Relaxed structures from a DFT study of interstitial O at the coincidence interface of Si-terminated NiSi2(111) with N-terminated TiN(111)

They can include metastable forms and reference structures, such as a clean host or a free molecule. Learned potentials proposed many of the starting structures, and made any amorphous part.

A slab (N48Ni36OSi72Ti36), relaxed in r2SCAN with the first 45 atoms held:
193
Lattice="9.52 3.2978 0 -7.616 6.5957 0 0 0 37.05" pbc="T T F"
Ti 0.306 1.656 12.431
Ti 2.287 3.661 12.417
Ti -0.454 4.377 12.404
Ti -3.348 4.911 12.533
Ti 3.202 8.759 12.548
Ti -2.504 2.222 12.554
Ti 5.094 3.204 12.62
Ti 4.212 5.913 12.556
Ti 1.45 6.527 12.563
Ti -1.447 7.036 12.591
Ti -4.405 7.54 12.559
Ti 0.417 9.352 12.62
N 1.895 2.041 13.598
N -0.888 2.814 13.59
N 1.159 4.834 13.589
N 6.697 3.858 13.659
N -1.688 5.34 13.724
N 0.177 7.631 13.656
N -2.803 8.081 13.655
N 0.099 0.089 13.759
N -3.789 3.319 13.809
N 3.753 4.257 13.755
N -4.71 5.871 13.808
N 3.059 7.093 13.819
Si -4.98 4.329 14.694
Si 1.004 1.163 14.906
Si -1.187 4.036 14.895
Si 2.369 4.491 14.895
Si 6.536 4.207 15.338
Si 0.58 7.601 15.334
Si -3.011 7.752 15.336
Ni -3.132 3.182 15.876
Ni -4.908 6.486 15.88
Ni 2.627 6.594 15.879
Ni 0.74 3.223 16.095
Ni 8.427 3.162 16.114
Ni 4.562 3.312 16.117
Ni -1.251 6.493 16.138
Si -1.142 2.089 16.631
Si 2.664 2.154 16.641
Si 0.696 5.419 16.644
Si -3.08 5.336 16.718
Si 4.481 5.473 16.72
Si -1.163 8.72 16.693
Si 2.723 8.744 16.725
N 1.996 2.124 6.501
N -0.874 2.677 6.5
N -3.728 3.229 6.519
N 6.744 3.774 6.528
N 3.9 4.328 6.516
N 1.041 4.886 6.5
N -1.82 5.434 6.512
N -4.672 5.974 6.518
N 2.944 7.082 6.52
N 0.085 7.636 6.526
N -2.762 8.175 6.526
N 1.986 9.821 6.516
Ti -1.184 1.028 7.331
Ti 3.579 2.681 7.33
Ti 0.721 3.23 7.297
Ti -2.134 3.782 7.318
Ti -4.991 4.329 7.335
Ti 5.485 4.878 7.342
Ti 2.627 5.426 7.322
Ti -0.233 5.98 7.326
Ti -3.09 6.533 7.337
Ti -5.947 7.078 7.322
Ti 1.67 8.173 7.342
Ti -1.184 8.726 7.362
N 0.393 1.575 8.839
N 2.318 3.772 8.839
N -0.547 4.34 8.835
N 5.162 3.218 8.886
N -3.403 4.881 8.879
N -6.265 5.429 8.883
N 7.048 5.429 8.867
N 4.211 5.973 8.883
N 1.366 6.543 8.866
N -1.489 7.083 8.881
N -4.349 7.61 8.865
N 0.394 9.285 8.886
Ti 1.992 2.111 9.978
Ti -0.881 2.685 9.973
Ti 3.898 4.327 10.013
Ti 1.054 4.89 9.973
Ti -1.818 5.434 9.998
Ti -4.673 5.966 10.036
Ti -7.534 6.525 10.014
Ti 5.786 6.53 10.035
Ti 2.951 7.086 10.043
Ti 6.732 3.783 10.066
Ti 0.102 7.642 10.061
Ti -2.766 8.16 10.06
N 0.719 3.228 11.178
N -2.138 3.797 11.239
N 2.64 5.42 11.249
N -5.958 7.066 11.249
N 3.586 2.629 11.268
N -4.992 4.328 11.297
N 8.289 4.347 11.269
N 5.463 4.866 11.301
N -0.192 6.013 11.258
N -3.068 6.52 11.29
N 1.669 8.198 11.3
N -1.183 8.73 11.346
Si -3.106 3.209 18.186
Si -4.94 6.487 18.189
Si 2.65 6.562 18.19
Si 0.739 3.22 18.309
Si 8.413 3.23 18.323
Si 4.515 3.271 18.323
Si -1.188 6.474 18.339
Ni -1.204 2.139 19.043
Ni 2.652 2.073 19.029
Ni 0.772 5.448 19.036
Ni -1.166 8.729 19.017
Ni -3.086 5.375 19.092
Ni 4.519 5.464 19.087
Ni 2.689 8.726 19.1
Si 0.729 1.04 19.813
Si -1.147 4.325 19.81
Si 2.638 4.3 19.788
Si 6.429 4.335 19.806
Si -3.063 7.598 19.802
Si 0.75 7.634 19.797
Si -4.971 4.325 19.873
Si -1.181 2.134 21.383
Si 2.644 2.1 21.364
Si -3.078 5.406 21.402
Si 0.749 5.422 21.364
Si 4.541 5.445 21.393
Si -1.169 8.731 21.361
Si 2.652 8.727 21.407
Ni -1.143 4.333 22.142
Ni 2.643 4.289 22.103
Ni 6.434 4.333 22.135
Ni -3.057 7.614 22.12
Ni 0.722 7.624 22.117
Ni 0.722 1.043 22.151
Ni -4.972 4.334 22.209
Si -3.041 3.224 22.947
Si 4.561 3.22 22.922
Si 8.338 3.236 22.914
Si -1.17 6.507 22.943
Si 2.626 6.5 22.872
Si -4.988 6.558 22.94
Si 0.731 3.224 22.97
Si 0.71 7.596 24.45
Si -4.969 4.347 24.51
Si 2.651 4.295 24.453
Si 6.507 4.362 24.536
Si -3.069 7.631 24.463
Si 0.656 1.087 24.582
Si -1.148 4.277 24.563
Ni 2.615 6.482 25.137
Ni 4.56 3.216 25.211
Ni 8.327 3.156 25.18
Ni -3.07 3.254 25.225
Ni -1.194 6.523 25.241
Ni -4.966 6.583 25.225
Ni 0.787 3.274 25.275
Si 4.547 5.433 25.932
Si 2.647 8.693 25.878
Si -1.182 8.732 26.039
Si 2.649 2.161 26.087
Si -3.102 5.433 26.069
Si 0.713 5.447 26.061
Ni -1.138 2.088 26.714
Si 8.363 3.149 27.502
Si 2.575 6.464 27.503
Si -3.031 3.223 27.556
Si 0.671 3.221 27.634
Si 4.497 3.26 27.569
Si -5.034 6.61 27.615
Si -1.215 6.631 27.584
Ni 4.519 5.482 28.13
Ni 2.685 8.585 28.07
Ni 2.662 2.212 28.418
Ni -3.107 5.452 28.366
Ni 0.657 5.467 28.372
Ni -1.212 8.801 28.356
Ni 0.468 1.069 28.614
Si -3.083 7.645 29.105
Si 0.758 7.73 29.135
Si -1.381 1.994 29.247
Si 2.63 4.454 29.163
Si 4.52 7.61 29.196
Si -1.219 4.668 29.252
Si 6.053 4.26 29.422
O -1.275 3.348 30.24
Si 2.514 9.117 30.282
Si 1.639 1.553 30.47
Si 4.314 5.486 30.552

A slab (N48Ni36OSi72Ti36), relaxed in r2SCAN with the first 45 atoms held:
193
Lattice="9.52 3.2978 0 -7.616 6.5957 0 0 0 37.05" pbc="T T F"
Ti 0.306 1.656 12.431
Ti 2.287 3.661 12.417
Ti -0.454 4.377 12.404
Ti -3.348 4.911 12.533
Ti 3.202 8.759 12.548
Ti -2.504 2.222 12.554
Ti 5.094 3.204 12.62
Ti 4.212 5.913 12.556
Ti 1.45 6.527 12.563
Ti -1.447 7.036 12.591
Ti -4.405 7.54 12.559
Ti 0.417 9.352 12.62
N 1.895 2.041 13.598
N -0.888 2.814 13.59
N 1.159 4.834 13.589
N 6.697 3.858 13.659
N -1.688 5.34 13.724
N 0.177 7.631 13.656
N -2.803 8.081 13.655
N 0.099 0.089 13.759
N -3.789 3.319 13.809
N 3.753 4.257 13.755
N -4.71 5.871 13.808
N 3.059 7.093 13.819
Si -4.98 4.329 14.694
Si 1.004 1.163 14.906
Si -1.187 4.036 14.895
Si 2.369 4.491 14.895
Si 6.536 4.207 15.338
Si 0.58 7.601 15.334
Si -3.011 7.752 15.336
Ni -3.132 3.182 15.876
Ni -4.908 6.486 15.88
Ni 2.627 6.594 15.879
Ni 0.74 3.223 16.095
Ni 8.427 3.162 16.114
Ni 4.562 3.312 16.117
Ni -1.251 6.493 16.138
Si -1.142 2.089 16.631
Si 2.664 2.154 16.641
Si 0.696 5.419 16.644
Si -3.08 5.336 16.718
Si 4.481 5.473 16.72
Si -1.163 8.72 16.693
Si 2.723 8.744 16.725
O 0.893 4.154 5.376
N 1.07 5.002 6.318
N 2.036 2.101 6.509
N -0.923 2.669 6.509
N -3.727 3.232 6.524
N 6.739 3.78 6.529
N 3.87 4.358 6.534
N -1.781 5.449 6.53
N -4.667 5.978 6.52
N -7.534 6.526 6.526
N 2.943 7.088 6.54
N 0.086 7.639 6.546
N -2.764 8.18 6.531
Ti 0.718 3.22 7.194
Ti -2.139 3.782 7.343
Ti -4.986 4.34 7.345
Ti 8.331 4.321 7.35
Ti 5.488 4.886 7.348
Ti -3.091 6.542 7.342
Ti -5.945 7.072 7.341
Ti 3.581 2.682 7.355
Ti 2.677 5.454 7.404
Ti -0.276 6.028 7.409
Ti 1.672 8.186 7.366
Ti -1.186 8.739 7.371
N 0.394 1.58 8.822
N 2.309 3.777 8.821
N -0.538 4.34 8.817
N 5.164 3.22 8.887
N -3.406 4.884 8.88
N -6.263 5.431 8.885
N 7.041 5.432 8.864
N 4.207 5.971 8.876
N 1.364 6.532 8.856
N -1.487 7.079 8.872
N -4.341 7.611 8.861
N 0.393 9.287 8.888
Ti 1.992 2.122 9.969
Ti -0.876 2.693 9.965
Ti 3.898 4.325 10.026
Ti 1.052 4.885 9.97
Ti -1.82 5.431 10.011
Ti -4.674 5.969 10.042
Ti -7.534 6.531 10.013
Ti 5.779 6.53 10.037
Ti 6.732 3.786 10.072
Ti 2.946 7.092 10.065
Ti 0.107 7.647 10.084
Ti -2.762 8.158 10.064
N 0.719 3.227 11.176
N -2.14 3.795 11.239
N -5.958 7.071 11.248
N 3.586 2.626 11.268
N -4.991 4.331 11.3
N 8.29 4.351 11.267
N 5.462 4.866 11.304
N 2.639 5.419 11.251
N -0.192 6.013 11.26
N -3.069 6.52 11.293
N 1.67 8.204 11.304
N -1.184 8.732 11.349
Si -3.106 3.21 18.187
Si -4.942 6.487 18.19
Si 2.65 6.562 18.19
Si 0.74 3.219 18.309
Si 8.411 3.231 18.323
Si 4.514 3.27 18.324
Si -1.187 6.474 18.339
Ni -1.204 2.14 19.041
Ni 2.651 2.071 19.033
Ni 0.773 5.446 19.035
Ni -1.167 8.729 19.018
Ni -3.086 5.377 19.092
Ni 4.52 5.465 19.086
Ni 2.684 8.727 19.101
Si 0.727 1.04 19.814
Si -1.148 4.326 19.808
Si 2.639 4.3 19.787
Si 6.43 4.335 19.805
Si -3.062 7.599 19.806
Si 0.747 7.632 19.799
Si -4.973 4.327 19.869
Si -1.181 2.135 21.38
Si 2.646 2.097 21.368
Si -3.078 5.409 21.402
Si 0.75 5.42 21.363
Si 4.543 5.446 21.392
Si -1.169 8.731 21.363
Si 2.646 8.729 21.408
Ni -1.143 4.334 22.14
Ni 2.648 4.286 22.102
Ni 6.437 4.334 22.135
Ni -3.053 7.615 22.129
Ni 0.717 7.62 22.121
Ni 0.717 1.045 22.153
Ni -4.977 4.337 22.2
Si -3.045 3.228 22.933
Si 4.567 3.221 22.925
Si 8.335 3.233 22.913
Si 2.624 6.498 22.866
Si -4.991 6.561 22.935
Si 0.732 3.227 22.963
Si -1.172 6.502 22.958
Si 2.66 4.293 24.45
Si -4.977 4.355 24.499
Si 6.518 4.366 24.542
Si -3.063 7.63 24.473
Si 0.703 7.585 24.455
Si 0.64 1.091 24.587
Si -1.148 4.269 24.559
Ni 2.613 6.479 25.127
Ni 8.321 3.137 25.176
Ni 4.576 3.22 25.218
Ni -3.082 3.267 25.203
Ni -4.972 6.593 25.216
Ni 0.796 3.282 25.266
Ni -1.195 6.509 25.27
Si 4.542 5.438 25.924
Si 2.648 8.691 25.862
Si 2.659 2.167 26.079
Si -3.114 5.439 26.065
Si 0.717 5.447 26.063
Si -1.182 8.718 26.059
Ni -1.129 2.059 26.562
Si -3.037 3.226 27.517
Si 8.341 3.177 27.514
Si 2.571 6.468 27.497
Si 0.662 3.211 27.621
Si 4.51 3.265 27.579
Si -5.045 6.612 27.603
Si -1.224 6.585 27.641
Ni 2.66 8.592 28.046
Ni 4.521 5.503 28.125
Ni 2.667 2.226 28.407
Ni -3.14 5.444 28.354
Ni 0.666 5.448 28.375
Ni -1.209 8.793 28.374
Ni 0.499 1.069 28.582
Si -1.353 2.141 29.008
Si -3.103 7.644 29.102
Si 0.768 7.73 29.136
Si -1.242 4.498 29.177
Si 2.648 4.459 29.159
Si 4.495 7.641 29.237
Si 6.105 4.315 29.373
Si 2.579 9.074 30.27
Si 1.622 1.558 30.455
Si 4.344 5.49 30.543

A slab (N48Ni36OSi72Ti36), relaxed in r2SCAN with the first 45 atoms held:
193
Lattice="9.52 3.2978 0 -7.616 6.5957 0 0 0 37.05" pbc="T T F"
Ti 0.306 1.656 12.431
Ti 2.287 3.661 12.417
Ti -0.454 4.377 12.404
Ti -3.348 4.911 12.533
Ti 3.202 8.759 12.548
Ti -2.504 2.222 12.554
Ti 5.094 3.204 12.62
Ti 4.212 5.913 12.556
Ti 1.45 6.527 12.563
Ti -1.447 7.036 12.591
Ti -4.405 7.54 12.559
Ti 0.417 9.352 12.62
N 1.895 2.041 13.598
N -0.888 2.814 13.59
N 1.159 4.834 13.589
N 6.697 3.858 13.659
N -1.688 5.34 13.724
N 0.177 7.631 13.656
N -2.803 8.081 13.655
N 0.099 0.089 13.759
N -3.789 3.319 13.809
N 3.753 4.257 13.755
N -4.71 5.871 13.808
N 3.059 7.093 13.819
Si -4.98 4.329 14.694
Si 1.004 1.163 14.906
Si -1.187 4.036 14.895
Si 2.369 4.491 14.895
Si 6.536 4.207 15.338
Si 0.58 7.601 15.334
Si -3.011 7.752 15.336
Ni -3.132 3.182 15.876
Ni -4.908 6.486 15.88
Ni 2.627 6.594 15.879
Ni 0.74 3.223 16.095
Ni 8.427 3.162 16.114
Ni 4.562 3.312 16.117
Ni -1.251 6.493 16.138
Si -1.142 2.089 16.631
Si 2.664 2.154 16.641
Si 0.696 5.419 16.644
Si -3.08 5.336 16.718
Si 4.481 5.473 16.72
Si -1.163 8.72 16.693
Si 2.723 8.744 16.725
N 1.996 2.124 6.501
N -0.874 2.677 6.501
N -3.728 3.229 6.519
N 6.744 3.774 6.528
N 3.9 4.328 6.516
N 1.041 4.886 6.5
N -1.82 5.434 6.512
N -4.672 5.974 6.518
N 2.944 7.082 6.52
N 0.085 7.636 6.527
N -2.762 8.175 6.526
N 1.986 9.821 6.516
Ti -1.184 1.028 7.331
Ti 3.579 2.681 7.33
Ti 0.721 3.23 7.298
Ti -2.134 3.782 7.319
Ti -4.992 4.329 7.335
Ti 5.485 4.878 7.343
Ti 2.627 5.426 7.323
Ti -0.233 5.98 7.326
Ti -3.09 6.533 7.337
Ti -5.947 7.078 7.322
Ti 1.67 8.173 7.343
Ti -1.183 8.726 7.362
N 0.393 1.575 8.839
N 2.318 3.772 8.839
N -0.547 4.34 8.835
N 5.162 3.218 8.886
N -3.403 4.881 8.879
N -6.265 5.43 8.884
N 7.048 5.429 8.867
N 4.211 5.973 8.884
N 1.366 6.543 8.866
N -1.489 7.083 8.881
N -4.349 7.61 8.866
N 0.394 9.285 8.886
Ti 1.992 2.112 9.978
Ti -0.881 2.685 9.974
Ti 3.898 4.327 10.014
Ti 1.054 4.89 9.973
Ti -1.818 5.434 9.998
Ti -4.673 5.966 10.036
Ti -7.534 6.525 10.014
Ti 5.785 6.53 10.035
Ti 2.951 7.086 10.043
Ti 6.731 3.783 10.067
Ti 0.102 7.642 10.062
Ti -2.766 8.159 10.06
N 0.719 3.228 11.178
N -2.138 3.797 11.239
N 2.64 5.42 11.25
N -5.958 7.066 11.249
N 3.586 2.629 11.268
N -4.992 4.328 11.299
N 8.289 4.347 11.27
N 5.463 4.866 11.302
N -0.192 6.013 11.259
N -3.068 6.52 11.29
N 1.669 8.198 11.301
N -1.184 8.73 11.346
Si -3.104 3.21 18.185
Si -4.946 6.49 18.187
Si 2.648 6.557 18.186
Si 0.743 3.221 18.31
Si 8.411 3.227 18.323
Si 4.517 3.267 18.323
Si -1.189 6.471 18.339
Ni -1.202 2.138 19.035
Ni 2.657 2.074 19.036
Ni 0.77 5.449 19.044
Ni -1.165 8.724 19.028
Ni -3.095 5.381 19.086
Ni 4.52 5.462 19.076
Ni 2.683 8.716 19.094
Si 0.73 1.033 19.802
Si -1.157 4.326 19.8
Si 2.642 4.304 19.791
Si 6.431 4.338 19.802
Si -3.062 7.596 19.82
Si 0.75 7.631 19.821
Si -4.975 4.321 19.87
Si -1.173 2.129 21.373
Si 2.656 2.098 21.369
Si -3.085 5.406 21.394
Si 0.744 5.421 21.372
Si 4.547 5.438 21.38
Si -1.16 8.726 21.375
Si 2.652 8.711 21.401
Ni 0.734 1.024 22.125
Ni -1.165 4.332 22.121
Ni 2.65 4.292 22.109
Ni 6.445 4.339 22.123
Ni -4.975 4.316 22.201
Ni -3.048 7.611 22.157
Ni 0.728 7.62 22.161
Si 0.716 3.22 22.923
Si 4.579 3.233 22.918
Si 8.34 3.248 22.934
Si -4.983 6.533 22.926
Si 2.636 6.495 22.909
Si -3.046 3.22 22.973
Si -1.162 6.489 22.971
Si 2.661 4.3 24.448
Si 0.683 1.059 24.512
Si -1.183 4.287 24.537
Si 6.501 4.362 24.526
Si -3.043 7.615 24.495
Si 0.715 7.589 24.503
Si 4.533 7.613 24.506
Ni 4.588 3.228 25.202
Ni 8.34 3.179 25.208
Ni 0.76 3.271 25.191
Ni -4.953 6.522 25.204
Ni 2.626 6.466 25.194
Ni -3.12 3.257 25.268
Ni -1.175 6.507 25.285
Si 2.643 2.146 25.855
Si 2.637 8.701 25.86
Si 4.541 5.412 26.043
Si -3.089 5.432 26.097
Si 0.725 5.399 26.078
Si -1.143 8.72 26.06
Si 0.754 3.206 27.574
Si 4.558 3.231 27.592
Si 8.369 3.199 27.614
Si -3.166 3.261 27.611
Si -4.995 6.525 27.644
Si 2.6 6.474 27.581
Si -1.187 6.509 27.694
Ni -1.252 2.146 27.784
Ni 2.699 2.147 28.032
Ni 2.648 8.636 28.037
Ni 4.481 5.417 28.334
Ni -1.184 8.71 28.345
Ni -3.111 5.425 28.406
Ni 0.726 5.41 28.375
Ni 0.719 1.022 28.999
Si -1.173 4.231 29.027
Si 6.464 4.36 28.958
Si 2.602 4.251 29.162
Si -3.136 7.649 29.173
Si 0.78 7.682 29.152
Si 4.473 7.652 29.175
Si -0.93 2.139 30.154
Si 2.586 2.076 30.304
Si 2.636 8.848 30.311
O 7.101 4.737 30.457
Si 0.776 1.085 31.44

A slab (N48Ni36Si72Ti36), relaxed in r2SCAN with the first 45 atoms held:
192
Lattice="9.52 3.2978 0 -7.616 6.5957 0 0 0 37.05" pbc="T T F"
Ti 0.306 1.656 12.431
Ti 2.287 3.661 12.417
Ti -0.454 4.377 12.404
Ti -3.348 4.911 12.533
Ti 3.202 8.759 12.548
Ti -2.504 2.222 12.554
Ti 5.094 3.204 12.62
Ti 4.212 5.913 12.556
Ti 1.45 6.527 12.563
Ti -1.447 7.036 12.591
Ti -4.405 7.54 12.559
Ti 0.417 9.352 12.62
N 1.895 2.041 13.598
N -0.888 2.814 13.59
N 1.159 4.834 13.589
N 6.697 3.858 13.659
N -1.688 5.34 13.724
N 0.177 7.631 13.656
N -2.803 8.081 13.655
N 0.099 0.089 13.759
N -3.789 3.319 13.809
N 3.753 4.257 13.755
N -4.71 5.871 13.808
N 3.059 7.093 13.819
Si -4.98 4.329 14.694
Si 1.004 1.163 14.906
Si -1.187 4.036 14.895
Si 2.369 4.491 14.895
Si 6.536 4.207 15.338
Si 0.58 7.601 15.334
Si -3.011 7.752 15.336
Ni -3.132 3.182 15.876
Ni -4.908 6.486 15.88
Ni 2.627 6.594 15.879
Ni 0.74 3.223 16.095
Ni 8.427 3.162 16.114
Ni 4.562 3.312 16.117
Ni -1.251 6.493 16.138
Si -1.142 2.089 16.631
Si 2.664 2.154 16.641
Si 0.696 5.419 16.644
Si -3.08 5.336 16.718
Si 4.481 5.473 16.72
Si -1.163 8.72 16.693
Si 2.723 8.744 16.725
N 1.996 2.124 6.501
N -0.874 2.677 6.5
N -3.728 3.229 6.519
N 6.744 3.774 6.528
N 3.9 4.328 6.516
N 1.041 4.886 6.5
N -1.82 5.434 6.512
N -4.672 5.974 6.518
N 2.944 7.082 6.52
N 0.085 7.636 6.526
N -2.762 8.175 6.526
N 1.986 9.821 6.516
Ti -1.184 1.028 7.331
Ti 3.579 2.681 7.33
Ti 0.721 3.23 7.297
Ti -2.134 3.782 7.318
Ti -4.991 4.329 7.335
Ti 5.485 4.878 7.342
Ti 2.627 5.426 7.322
Ti -0.233 5.98 7.326
Ti -3.09 6.533 7.337
Ti -5.947 7.078 7.322
Ti 1.67 8.173 7.342
Ti -1.183 8.726 7.362
N 0.393 1.575 8.839
N 2.318 3.772 8.839
N -0.547 4.34 8.835
N 5.162 3.218 8.886
N -3.403 4.881 8.879
N -6.265 5.43 8.883
N 7.048 5.429 8.867
N 4.211 5.973 8.883
N 1.366 6.543 8.866
N -1.489 7.083 8.881
N -4.349 7.61 8.866
N 0.394 9.285 8.886
Ti 1.992 2.111 9.978
Ti -0.881 2.685 9.974
Ti 3.898 4.327 10.013
Ti 1.054 4.89 9.973
Ti -1.818 5.434 9.998
Ti -4.674 5.966 10.036
Ti -7.534 6.525 10.014
Ti 5.785 6.53 10.035
Ti 2.951 7.086 10.043
Ti 6.732 3.783 10.066
Ti 0.102 7.642 10.062
Ti -2.767 8.16 10.06
N 0.719 3.228 11.178
N -2.138 3.797 11.239
N 2.64 5.42 11.249
N -5.958 7.066 11.249
N 3.586 2.629 11.268
N -4.992 4.328 11.297
N 8.289 4.347 11.269
N 5.463 4.866 11.301
N -0.192 6.013 11.258
N -3.068 6.52 11.29
N 1.669 8.198 11.3
N -1.183 8.73 11.346
Si -3.106 3.209 18.187
Si -4.945 6.488 18.189
Si 2.65 6.561 18.19
Si 0.74 3.219 18.309
Si 8.409 3.229 18.323
Si 4.513 3.271 18.324
Si -1.188 6.474 18.339
Ni -1.203 2.139 19.039
Ni 2.65 2.071 19.037
Ni 0.772 5.447 19.036
Ni -1.17 8.727 19.021
Ni -3.091 5.378 19.089
Ni 4.52 5.464 19.089
Ni 2.682 8.725 19.101
Si 0.725 1.037 19.815
Si -1.151 4.327 19.802
Si 2.638 4.3 19.786
Si 6.431 4.335 19.804
Si -3.065 7.597 19.809
Si 0.745 7.633 19.802
Si -4.976 4.327 19.869
Si -1.178 2.135 21.378
Si 2.644 2.095 21.372
Si -3.084 5.409 21.398
Si 0.749 5.422 21.364
Si 4.545 5.444 21.394
Si -1.171 8.73 21.366
Si 2.644 8.726 21.409
Ni -1.149 4.339 22.127
Ni 2.647 4.286 22.101
Ni 6.446 4.335 22.131
Ni -3.056 7.611 22.137
Ni 0.715 7.621 22.127
Ni 0.716 1.039 22.157
Ni -4.979 4.335 22.202
Si -3.044 3.228 22.929
Si 0.725 3.227 22.946
Si 4.572 3.224 22.913
Si 8.336 3.231 22.929
Si 2.621 6.498 22.868
Si -4.994 6.557 22.939
Si -1.173 6.501 22.961
Si 2.658 4.29 24.448
Si -1.159 4.275 24.544
Si -4.985 4.356 24.503
Si 6.529 4.372 24.543
Si -3.062 7.627 24.482
Si 0.703 7.587 24.465
Si 0.635 1.087 24.592
Ni 2.61 6.475 25.128
Ni 8.325 3.137 25.2
Ni 4.592 3.223 25.196
Ni -3.09 3.273 25.195
Ni 0.776 3.281 25.235
Ni -4.978 6.588 25.226
Ni -1.195 6.51 25.273
Si 4.546 5.435 25.919
Si 2.646 8.684 25.883
Si 2.658 2.179 26.017
Si -3.109 5.433 26.061
Si 0.718 5.433 26.059
Si -1.172 8.715 26.076
Ni -1.134 2.058 26.547
Si -3 3.207 27.522
Si 2.586 6.454 27.493
Si 0.656 3.177 27.606
Si 8.384 3.198 27.558
Si 4.545 3.267 27.557
Si -5.03 6.609 27.62
Si -1.208 6.573 27.651
Ni 4.549 5.493 28.121
Ni 2.66 8.572 28.07
Ni 2.677 2.278 28.283
Ni -3.128 5.425 28.343
Ni 0.682 5.423 28.363
Ni -1.196 8.777 28.395
Ni 0.635 1.014 28.754
Si -1.285 2.09 28.994
Si 2.668 4.454 29.139
Si 0.777 7.683 29.129
Si -1.227 4.46 29.152
Si -3.113 7.634 29.163
Si 4.505 7.614 29.253
Si 6.139 4.303 29.356
Si 2.298 1.257 30.339
Si 2.642 8.991 30.337
Si 4.376 5.457 30.538
